r2SCAN+rVV10 gives the zirconium disilicide (010)/zirconium diselenide (0001) interface (remark: this method failed a lab check: work of separation) an ideal work of separation (W_sep) of 1.38 J m⁻². a dielectric-dependent hybrid + spin-orbit coupling gives the sodium tantalate/lanthanum aluminate interface, pseudomorphic on Sr₀.₅Pb₀.₅GeO₃(001) (remark: this method failed a lab check: barrier for electrons) a conduction band offset ΔEc (positive if lower in NaTaO₃) of 1.42 eV. r2SCAN predicts that ScTi2Ga4 (I4/mmm) has a volume of 16.8 Å3/atom. r2SCAN gives NdNiGe3 (Cmmm) a shear modulus G of 72 GPa and a Young's modulus E of 175 GPa. r2SCAN+rVV10 with HSE06 band edges gives 1L-MoSi₂N₄ on a molybdenum disilicide (110) electrode (remark: this method failed a lab check: a barrier's change between two contacts, against spectra) an electron Schottky barrier of 0.205 eV and a hole Schottky barrier of 2.17 eV. r2SCAN with HSE06 band edges predicts that the interface between trititanium aluminide and a-HfO₂ (remark: a learned potential made the glass; doubtful) has a hole Schottky barrier of 4.35 eV. r2SCAN+rVV10 predicts that the thallium(I) oxide (0001)/KErS₂ (0001) interface has an ideal work of separation (W_sep) of 0.233 J m⁻², a shortest interfacial contact distance of 3.42 angstrom and a dipole-induced potential shift at the interface of 2.00 eV. HSE06 + spin-orbit coupling gives the Hg₀.₁₈₇₅Zn₀.₈₁₂₅Se/Cd₀.₂₅Mg₀.₇₅S interface, pseudomorphic on GaAs(001) a conduction band offset ΔEc (positive if lower in Hg₀.₁₈₇₅Zn₀.₈₁₂₅Se) of 0.613 eV, a valence band offset ΔEv (positive if lower in Cd₀.₂₅Mg₀.₇₅S) of 1.43 eV, a calculated energy gap of Hg₀.₁₈₇₅Zn₀.₈₁₂₅Se of 1.66 eV and a calculated energy gap of Cd₀.₂₅Mg₀.₇₅S of 3.71 eV. r2SCAN+rVV10 with HSE06 band edges predicts that Fm-3m Co2FeAl(110) on F-43m GaN(110) (remark: this method failed a lab check: a barrier's change between two metals on one substrate) has an electron Schottky barrier of 0.942 eV and a hole Schottky barrier of 2.06 eV. HSE06 + spin-orbit coupling gives In0.0625Al0.875Ga0.0625N/Al0.3125Ga0.6875N on AlN(10−10) a conduction band offset ΔEc (positive if lower in In₀.₀₆₂₅Al₀.₈₇₅Ga₀.₀₆₂₅N) of -0.428 eV, a calculated energy gap of In₀.₀₆₂₅Al₀.₈₇₅Ga₀.₀₆₂₅N of 4.95 eV and a calculated energy gap of Al₀.₃₁₂₅Ga₀.₆₈₇₅N of 4.09 eV. r2SCAN+rVV10 with HSE06 band edges predicts that a film of hafnium dodecaboride (111) on beryllium oxide (101̄0) (remark: this method failed a lab check: a barrier's change between two metals on one substrate) has an electron Schottky barrier of 4.72 eV and a hole Schottky barrier of 4.88 eV. r2SCAN+rVV10 with HSE06 band edges gives a molybdenum ditelluride/Mo₀.₇₅W₀.₂₅Te₂ heterobilayer (remark: this method failed a lab check: barrier for holes) a valence band offset ΔEv (positive if lower in MoTe₂) of 0.108 eV. r2SCAN predicts that amorphous SiO₂/HfO₂ with a mixed-oxide dipole layer (50% Ga, 50% Lu) (remark: a learned potential made the glass) has a Vt shift of 0.022 V, an extra thickness of 2.28 angstrom and a formation energy per cation from the crystalline oxide of 0.212 eV. r2SCAN+rVV10 predicts that the tantalum digermanide (0001)/niobium digermanide (0001) interface, lattice match 3 has an ideal work of separation (W_sep) of 4.13 J m⁻², a shortest interfacial contact distance of 2.65 angstrom and a contact potential difference Φ(TaGe₂) − Φ(NbGe₂) of 0.221 eV. r2SCAN predicts that a Sc₃Si₅ contact on silicon (110) has an interface energy per unit area of 0.872 J m⁻². r2SCAN+rVV10 gives the zinc telluride (110)/PbTi₃O₇ (100) interface an ideal work of separation (W_sep) of 0.275 J m⁻², a shortest interfacial contact distance of 1.99 angstrom and a dipole-induced potential shift at the interface of 0.791 eV. r2SCAN+rVV10 predicts that the silver (110)/strontium fluoride (110) interface, lattice match 4 (remark: this method failed a lab check: work of separation) has an ideal work of separation (W_sep) of 0.451 J m⁻². r2SCAN predicts that rhombohedral lithium tantalum niobium oxide (Li₄Ta₃NbO₁₂) (R3, no. 146) has a shear modulus G of 86 GPa and a Young's modulus E of 211 GPa. r2SCAN+rVV10 with HSE06 band edges gives Pnma Sb2S3(101) on P-3m1 BaMg2As2(0001), fit 2 a valence band offset ΔEv (positive if lower in BaMg₂As₂) of -1.40 eV and a conduction band offset ΔEc (positive if lower in BaMg₂As₂) of -1.18 eV. r2SCAN+rVV10 gives Fm-3m ThGe(100) on Pnma TiSi(210) an ideal work of separation (W_sep) of 2.15 J m⁻², a shortest interfacial contact distance of 2.38 angstrom and a contact potential difference Φ(ThGe) − Φ(TiSi) of -0.519 eV. r2SCAN+rVV10 gives monolayer PdSe2 on NbC(100) (remark: the sheet didn't stay whole) a rigid work of separation of 1.16 J m⁻², an interlayer distance of 2.73 angstrom, a contact work function of 3.72 eV and a shift of the vacuum level caused by the 2D overlayer of 1.07 eV. r2SCAN+rVV10 gives rhombohedral ordered ScTe₀.₅S₀.₅ (R3m, no. 160) a Wad on Mg(0001) (r²SCAN+rVV10) of 1.00 J m⁻² and a r2SCAN+rVV10 wetting ratio with Mg(0001) of 0.704. r2SCAN+rVV10 with HSE06 band edges gives R-3m Sr3P2O8(01-12) on P-4m2 InGaSb2(100) [zincblende (110)], fit 2 a valence band offset ΔEv (positive if lower in InGaSb₂) of -3.16 eV and a conduction band offset ΔEc (positive if lower in InGaSb₂) of 4.27 eV. r2SCAN+rVV10 gives the strontium pyrotantalate (010)/copper indium sulfide (110) interface an ideal work of separation (W_sep) of 0.870 J m⁻², a shortest interfacial contact distance of 2.19 angstrom and a dipole-induced potential shift at the interface of -1.28 eV. r2SCAN+rVV10 with HSE06 band edges predicts that P21/m V2O5(001) on Fm-3m SnF3(111) has a valence band offset ΔEv (positive if lower in SnF₃) of -2.03 eV and a conduction band offset ΔEc (positive if lower in SnF₃) of -3.17 eV. r2SCAN+rVV10 predicts that WSi2N4 on WSe2 has an E_bind of 19.3 meV/Å², an interlayer distance of 3.38 angstrom and an interface dipole (ID) of -0.141 eV. r2SCAN+rVV10 predicts that the ruthenium (101̄0)/Ni₂In₃ (101̄0) interface has an ideal work of separation (W_sep) of 4.42 J m⁻², a shortest interfacial contact distance of 2.56 angstrom and a contact potential difference Φ(Ru) − Φ(Ni₂In₃) of 0.607 eV. r2SCAN+rVV10 with HSE06 band edges predicts that a film of titanium carbide (100) on calcium cyanamide (112̄0), lattice match 2 (remark: this method failed a lab check: a barrier's change between two metals on one substrate) has an electron Schottky barrier of 2.65 eV and a hole Schottky barrier of 2.20 eV. r2SCAN+rVV10 gives chromium (110)/lanthanum oxyorthosilicate (1̄01) an interfacial distance of 1.47 angstrom. r2SCAN+rVV10 with HSE06 band edges predicts that a zirconium disulfide/molybdenum ditelluride heterobilayer (remark: unreliable, as it has next to no gap) has a conduction band offset ΔEc (positive if lower in MoTe₂) of -1.12 eV. r2SCAN+rVV10 with HSE06 band edges predicts that RbErO₂ (0001)/molybdenum diselenide (0001) (remark: 4f levels left out) has a valence band offset ΔEv (positive if lower in MoSe₂) of 0.451 eV and a conduction band offset ΔEc (positive if lower in MoSe₂) of 4.14 eV. r2SCAN+rVV10 with HSE06 band edges predicts that Fm-3m Rh2P(111) on C2/m As2Te3(100) (remark: this method failed a lab check: a barrier's change between two metals on one substrate) has an electron Schottky barrier of 0.325 eV and a hole Schottky barrier of 0.341 eV.